Calculated properties

Calculations on Sb2O2Te in Fmm2 with r2SCAN yield a formation energy from the elements of -0.9 eV/atom.
Calculations on As2Te3 in P-3m1 with rev-vdW-DF2 yield a net magnetization of 0.0 Bohr magnetons per atom.
With PET-OMAD, anharmonic (SCPH), static frequency at 300 K (on a structure that the potential relaxed and DFT didn't), we obtain for PbCdF₄ in P4/mmm, #123 (temperature: 300) a lowest static optical phonon frequency at Γ (SCPH, ML potential, 300 K) of 76 1/cm.
Calculations on Cs₂LiCeCl₆ elpasolite with r2SCAN+rVV10 yield a cell volume per atom of 30 Å³/atom.
Calculations on (NF4)(HF2) in I-4m2 with r2SCAN+D4 yield a calculated minimum vertical gap between the valence and conduction bands of 3.40 eV.
With r2SCAN, we obtain for DyCuOTe in P4/nmm, #129 (remark: 4f moments left out) a net magnetization of 0.0 Bohr magnetons per atom.
Calculations on LiHg₂InTe₄ in I4̄2m, #121 with r2SCAN, of the electrons alone, at long wavelengths yield a Δn of 0.010 and a RI of 3.014.
With G0W0@r2SCAN, we obtain for Sr2TiGeO6 in Fm-3m a one-shot GW gap Eg to which the spectrum is adjusted of 4.84 eV and a calculated G₀W₀ quasiparticle band gap of 4.84 eV.
With r2SCAN+D3, we obtain for KrCl₂ (krypton dichloride) in Ibam, #72 a highest zone-centre vibrational wavenumber excluding the longitudinal-optical (LO) shift of 492 1/cm.
With r2SCAN+rVV10, we obtain for CaAgTeF in P4/nmm, #129 a net magnetization of 0.0 Bohr magnetons per atom.
Calculations on NaYPt2As2 in P63/mmc with PBEsol with the coupling to phonons yield an electronic heat capacity coefficient γel of 14.46 mJ/(mol K²).
With r2SCAN, we obtain for LaPdPb in P6̄2m, #189 a formation energy from the elements of -0.9 eV/atom.